Computed values

When WIr2Cu [I4/mmm] is calculated with MACE-MPA-0 (machine-learned potential), the mean atomic volume is 14.1 Å³ per atom.
We ran PET-OMat-S (machine-learned potential) on cubic NiSiGe [#216] and found that its Hill-averaged shear modulus GH is 29.97 GPa, its VRH-averaged elastic modulus E is 83.54 GPa, its C11 is 174.6 GPa, its C12 is 109.5 GPa, its C44 is 28.33 GPa and its VRH Poisson's ratio is 0.394.
We ran PBEsol on NaCuZnSnSe4 [I-4] and found that its ΔHf is -0.50 eV per atom.
We ran r2SCAN on trigonal Mg2STe [#156] and found that its mean atomic volume is 27.9 Å³ per atom.